DFT results

- intermetallic Rh2Be3 (space group #139): r²SCAN E_f -0.59 eV atom⁻¹
- manganese palladium fluoride (MnPd2F6) (space group #136): r2SCAN+U highest magnetic moment on any atom 4.19 μB, saturation magnetization 0.00 T, energy by which FM order is favored over the best competing order -93 meV per magnetic atom